Simulation summary

Compound, Space group, Case, Method, Remark, Spin density integrated over the atom's Voronoi cell [electrons]
monoclinic HfO2, P2_1/c, "Nb_Hf-Sr_Hf complex, charge 0, spin 1/2, about C1 symmetry, nucleus: Hf with 7 O at 2.03 to 2.22 Å, 3.08 Å from the atom with the most spin", DD-PBE0 on HSE06 geometries, this charge is never the stable one, -0.004
4H-SiC, -, "Cl_C-P_Si complex, 4H polytype, charge -1, spin 1/2, on the hexagonal site of C and the quasi-cubic site of Si, about C1 symmetry, nucleus: C with 4 Si at 1.84 to 1.89 Å, 1.84 Å from the atom with the most spin", PBEsol on HSE06 geometries, -, 0.033